compound  system  functional  remark  mean energy of the minority-spin Se p level in the conduction band (above the valence band edge) [eV]  bottom of the minority-spin Se p level in the conduction band (above the valence band edge) [eV]  top of the minority-spin Se p level in the conduction band (above the valence band edge) [eV]  filling of the minority-spin Se p level in the conduction band [%]  share on Se of the minority-spin Se p level in the conduction band [%]
R3m InGaZnO4 with 11.1% of the Ga atoms replaced by Se (1.4×10²¹ cm⁻³)  layered Ga/Zn ordering, periodically repeated neutral impurities of Cs symmetry, r2SCAN lattice of the pure host crystal, spin-orbit coupling not included  HSE06 on r2SCAN geometries  not checked against measurements; another form is close in energy, and other methods may prefer it  5.88  5.78  5.94  0.0  36